- gas-phase reaction GeH3(NEt2) → GeH2 + HNEt2: transition-state theory on ωB97M-V//PBE0-D3(BJ) (remark: not checked against measurements) common logarithm of the unimolecular rate coefficient in the high-pressure limit (s⁻¹), 200 °C -10.7, common logarithm of the unimolecular rate coefficient in the high-pressure limit (s⁻¹), 300 °C -6.5, common logarithm of the unimolecular rate coefficient in the high-pressure limit (s⁻¹), 400 °C -3.5
- gas-phase reaction Ta(OMe)5 → TaH(OMe)4 + HCHO: transition-state theory on ωB97M-V//PBE0-D3(BJ) (remark: not checked against measurements; the saddle lies below the separated products) common logarithm of the unimolecular rate coefficient in the high-pressure limit (s⁻¹), 200 °C -8.8, common logarithm of the unimolecular rate coefficient in the high-pressure limit (s⁻¹), 300 °C -4.9, common logarithm of the unimolecular rate coefficient in the high-pressure limit (s⁻¹), 400 °C -2.2
- the gas-phase reaction W(NEt2)5 → WH(NEt2)4 + EtN=CHMe: transition-state theory on ωB97M(2)//PBE0-D3(BJ) (remark: not checked against measurements) common logarithm of the unimolecular rate coefficient in the high-pressure limit (s⁻¹), 200 °C -4.0, common logarithm of the unimolecular rate coefficient in the high-pressure limit (s⁻¹), 300 °C -1.0, common logarithm of the unimolecular rate coefficient in the high-pressure limit (s⁻¹), 400 °C 1.2
- gas-phase reaction InH2(OH) → InH + H2O: transition-state theory on ωB97M-V//PBE0-D3(BJ) (remark: not checked against measurements) common logarithm of the unimolecular rate coefficient in the high-pressure limit (s⁻¹), 200 °C -8.0, common logarithm of the unimolecular rate coefficient in the high-pressure limit (s⁻¹), 300 °C -4.2, common logarithm of the unimolecular rate coefficient in the high-pressure limit (s⁻¹), 400 °C -1.6
- gas-phase reaction WHF4 → WF3 + HF: transition-state theory on ωB97M-V//PBE0-D3(BJ) (remark: not checked against measurements; the products need a change of spin) common logarithm of the unimolecular rate coefficient in the high-pressure limit (s⁻¹), 200 °C -7.9, common logarithm of the unimolecular rate coefficient in the high-pressure limit (s⁻¹), 300 °C -4.2, common logarithm of the unimolecular rate coefficient in the high-pressure limit (s⁻¹), 400 °C -1.5
- gas-phase reaction Ge(NEtMe)2 → GeH(NEtMe) + MeN=CHMe: transition-state theory on PBE0-D3(BJ) (remark: not checked against measurements) common logarithm of the unimolecular rate coefficient in the high-pressure limit (s⁻¹), 200 °C -2.3, common logarithm of the unimolecular rate coefficient in the high-pressure limit (s⁻¹), 300 °C 0.6, common logarithm of the unimolecular rate coefficient in the high-pressure limit (s⁻¹), 400 °C 2.6
- gas-phase reaction P(iPr)3 → PH(iPr)2 + propene: transition-state theory on ωB97M(2)//PBE0-D3(BJ) (remark: not checked against measurements) common logarithm of the unimolecular rate coefficient in the high-pressure limit (s⁻¹), 200 °C -20.1, common logarithm of the unimolecular rate coefficient in the high-pressure limit (s⁻¹), 300 °C -14.2, common logarithm of the unimolecular rate coefficient in the high-pressure limit (s⁻¹), 400 °C -10.1
- gas-phase reaction SeH(NEt2) → Se + HNEt2: transition-state theory on r2SCAN-D4//PBE0-D3(BJ) (remark: not checked against measurements; the saddle lies below the separated products; the products need a change of spin) common logarithm of the unimolecular rate coefficient in the high-pressure limit (s⁻¹), 200 °C -0.6, common logarithm of the unimolecular rate coefficient in the high-pressure limit (s⁻¹), 300 °C 1.8, common logarithm of the unimolecular rate coefficient in the high-pressure limit (s⁻¹), 400 °C 3.5
- gas-phase reaction SnMe(NMe2)3 → SnHMe(NMe2)2 + MeN=CH2: transition-state theory on r2SCAN-D4//PBE0-D3(BJ) (remark: not checked against measurements) common logarithm of the unimolecular rate coefficient in the high-pressure limit (s⁻¹), 200 °C -10.6, common logarithm of the unimolecular rate coefficient in the high-pressure limit (s⁻¹), 300 °C -6.4, common logarithm of the unimolecular rate coefficient in the high-pressure limit (s⁻¹), 400 °C -3.4
- gas-phase reaction P(OtBu)3 → P(OH)(OtBu)2 + Me2C=CH2: transition-state theory on PBE0-D3(BJ) (remark: not checked against measurements) common logarithm of the unimolecular rate coefficient in the high-pressure limit (s⁻¹), 200 °C -8.4, common logarithm of the unimolecular rate coefficient in the high-pressure limit (s⁻¹), 300 °C -4.5, common logarithm of the unimolecular rate coefficient in the high-pressure limit (s⁻¹), 400 °C -1.7
- gas-phase reaction AlH2(OiPr) → AlH2(OH) + propene: transition-state theory on ωB97M(2)//PBE0-D3(BJ) (remark: not checked against measurements) common logarithm of the unimolecular rate coefficient in the high-pressure limit (s⁻¹), 200 °C -15.2, common logarithm of the unimolecular rate coefficient in the high-pressure limit (s⁻¹), 300 °C -10.1, common logarithm of the unimolecular rate coefficient in the high-pressure limit (s⁻¹), 400 °C -6.5
- gas-phase reaction PH2(SMe) → PH + MeSH: transition-state theory on ωB97M(2)//PBE0-D3(BJ) (remark: not checked against measurements; the saddle lies below the separated products; the products need a change of spin) common logarithm of the unimolecular rate coefficient in the high-pressure limit (s⁻¹), 200 °C -11.7, common logarithm of the unimolecular rate coefficient in the high-pressure limit (s⁻¹), 300 °C -7.2, common logarithm of the unimolecular rate coefficient in the high-pressure limit (s⁻¹), 400 °C -4.1
- gas-phase reaction ZnHPh → Zn + C6H6: transition-state theory on r2SCAN-D4//PBE0-D3(BJ) (remark: not checked against measurements) common logarithm of the unimolecular rate coefficient in the high-pressure limit (s⁻¹), 200 °C -19.7, common logarithm of the unimolecular rate coefficient in the high-pressure limit (s⁻¹), 300 °C -13.8, common logarithm of the unimolecular rate coefficient in the high-pressure limit (s⁻¹), 400 °C -9.6
- gas-phase reaction BH2(OiPr) → BH + iPrOH: transition-state theory on ωB97M(2)//PBE0-D3(BJ) (remark: not checked against measurements; the saddle lies below the separated products) common logarithm of the unimolecular rate coefficient in the high-pressure limit (s⁻¹), 200 °C -37.8, common logarithm of the unimolecular rate coefficient in the high-pressure limit (s⁻¹), 300 °C -28.4, common logarithm of the unimolecular rate coefficient in the high-pressure limit (s⁻¹), 400 °C -22.0
- gas-phase reaction W(O)HF3 → WOF2 + HF: transition-state theory on PBE0-D3(BJ) (remark: not checked against measurements) common logarithm of the unimolecular rate coefficient in the high-pressure limit (s⁻¹), 200 °C -10.5, common logarithm of the unimolecular rate coefficient in the high-pressure limit (s⁻¹), 300 °C -6.2, common logarithm of the unimolecular rate coefficient in the high-pressure limit (s⁻¹), 400 °C -3.2
- gas-phase reaction TiCl3(NHEt) → TiCl3(NH2) + C2H4: transition-state theory on PBE0-D3(BJ) (remark: not checked against measurements) common logarithm of the unimolecular rate coefficient in the high-pressure limit (s⁻¹), 200 °C -19.4, common logarithm of the unimolecular rate coefficient in the high-pressure limit (s⁻¹), 300 °C -13.5, common logarithm of the unimolecular rate coefficient in the high-pressure limit (s⁻¹), 400 °C -9.4
- gas-phase reaction In(iBu)3 → InH(iBu)2 + Me2C=CH2: transition-state theory on ωB97M-V//PBE0-D3(BJ) (remark: not checked against measurements) common logarithm of the unimolecular rate coefficient in the high-pressure limit (s⁻¹), 200 °C -1.8, common logarithm of the unimolecular rate coefficient in the high-pressure limit (s⁻¹), 300 °C 0.8, common logarithm of the unimolecular rate coefficient in the high-pressure limit (s⁻¹), 400 °C 2.6
- the gas-phase reaction Hf(OMe)3(OtBu) → Hf(OH)(OMe)3 + Me2C=CH2: transition-state theory on ωB97M-V//PBE0-D3(BJ) (remark: not checked against measurements) common logarithm of the unimolecular rate coefficient in the high-pressure limit (s⁻¹), 200 °C -14.8, common logarithm of the unimolecular rate coefficient in the high-pressure limit (s⁻¹), 300 °C -9.8, common logarithm of the unimolecular rate coefficient in the high-pressure limit (s⁻¹), 400 °C -6.3
- the gas-phase reaction ZnH(NiPr2) → Zn + HNiPr2: transition-state theory on r2SCAN-D4//PBE0-D3(BJ) (remark: not checked against measurements) common logarithm of the unimolecular rate coefficient in the high-pressure limit (s⁻¹), 200 °C -13.1, common logarithm of the unimolecular rate coefficient in the high-pressure limit (s⁻¹), 300 °C -8.5, common logarithm of the unimolecular rate coefficient in the high-pressure limit (s⁻¹), 400 °C -5.2
- the gas-phase reaction Sn(tBu)(NMe2)3 → SnH(tBu)(NMe2)2 + MeN=CH2: transition-state theory on PBE0-D3(BJ) (remark: not checked against measurements) common logarithm of the unimolecular rate coefficient in the high-pressure limit (s⁻¹), 200 °C -12.2, common logarithm of the unimolecular rate coefficient in the high-pressure limit (s⁻¹), 300 °C -7.8, common logarithm of the unimolecular rate coefficient in the high-pressure limit (s⁻¹), 400 °C -4.6
- gas-phase reaction SnMe3(NHiPr) → SnMe3(NH2) + propene: transition-state theory on r2SCAN-D4//PBE0-D3(BJ) (remark: not checked against measurements) common logarithm of the unimolecular rate coefficient in the high-pressure limit (s⁻¹), 200 °C -14.6, common logarithm of the unimolecular rate coefficient in the high-pressure limit (s⁻¹), 300 °C -9.7, common logarithm of the unimolecular rate coefficient in the high-pressure limit (s⁻¹), 400 °C -6.3
- gas-phase reaction SbH2(NMe2) → SbH + HNMe2: transition-state theory on ωB97M(2)//PBE0-D3(BJ) (remark: not checked against measurements; the products need a change of spin) common logarithm of the unimolecular rate coefficient in the high-pressure limit (s⁻¹), 200 °C -5.5, common logarithm of the unimolecular rate coefficient in the high-pressure limit (s⁻¹), 300 °C -2.2, common logarithm of the unimolecular rate coefficient in the high-pressure limit (s⁻¹), 400 °C 0.1
- gas-phase reaction BiH2(iBu) → BiH3 + Me2C=CH2: transition-state theory on ωB97M-V//PBE0-D3(BJ) (remark: not checked against measurements; a lower saddle may have been missed) common logarithm of the unimolecular rate coefficient in the high-pressure limit (s⁻¹), 200 °C -11.9, common logarithm of the unimolecular rate coefficient in the high-pressure limit (s⁻¹), 300 °C -7.4, common logarithm of the unimolecular rate coefficient in the high-pressure limit (s⁻¹), 400 °C -4.2
- gas-phase reaction Te(NEtMe)2 → TeH(NEtMe) + MeN=CHMe: transition-state theory on PBE0-D3(BJ) (remark: not checked against measurements) common logarithm of the unimolecular rate coefficient in the high-pressure limit (s⁻¹), 200 °C -6.5, common logarithm of the unimolecular rate coefficient in the high-pressure limit (s⁻¹), 300 °C -3.0, common logarithm of the unimolecular rate coefficient in the high-pressure limit (s⁻¹), 400 °C -0.5